We ran G₀W₀@r2SCAN on Au2GeO3 in P212121 and found that its G0W0 Fermi surface complexity factor for electrons is 1.9, its minimum eigenvalue of the G0W0 electron effective mass tensor is 0.72 m₀, its assured electron complexity factor (G0W0) is 1.9 and its assured m*_DOS,e (G₀W₀) is 1.82 m₀.